DFT results

Calculations on the yttrium tin tungsten sulfide Y$_4$SnWS$_2$ (P2/m) with DFT-r2SCAN yield a DOS within ~0.2 eV of E$_F$ of 0.581 states/eV per atom, an isotropic shear modulus μ (Hill approximation) of 34.49 GPa, a Hill-averaged Young's modulus of 90.39 GPa, a Poisson's ratio ν$_H$ in the Hill approximation of 0.310, a v$_L$ (polycrystal) of 4.463 km/s and a transverse sound velocity v$_t$ of the polycrystalline aggregate of 2.340 km/s.

With DFT-r2SCAN, we obtain for InGaB2As4 (P1) a volume of 19 Å3/atom.

Calculations on Nb$_3$Cr intermetallic (Immm) with DFT-HSE06 yield a calculated band-gap energy of 0.0 eV.

With rev-vdW-DF2, we obtain for ordered PtTiMo$_{0.5}$W$_{0.5}$S$_6$ (C2) a net magnetic moment μ of 0.1 Bohr magnetons per atom.

Calculations on SiH4 (I-43m) with RS-DDH yield a calculated lowest direct bandgap of 10.57 eV.

With HSE12s, we obtain for the calcium scandium sulfide CaScS$_2$ (R$\bar{3}$m) a B$_0$ of 84 GPa.

Calculations on the lead cadmium tin selenide Pb$_6$CdSnSe$_8$ (P2/m) with DFT-r2SCAN yield a volume of 28 Å3/atom.

With DFT (LDA), we obtain for CdGeSe (P3m1) a B$_0$ of 60 GPa.